- Zn6Cu4PdNi (space group #139): DFT (LDA) (remark: doubtful: the cell and its end members may not have kept one structure) mixing enthalpy with respect to P4/mmm NiCu2Zn3 and P4/mmm PdCu2Zn3 9.081 meV atom⁻¹